Calculations on the (001) surface of La2CdSnO6 in P21/c (9.0 Å film) with PBE yield a theoretical minimum direct band gap of 2.018 eV.

Calculations on the (001) surface of Mg2ZnSi2 in P2/c (16.7 Å film) with PET-OMAD-S (machine-learned potential) yield a surface formation energy of 0.8 J/m².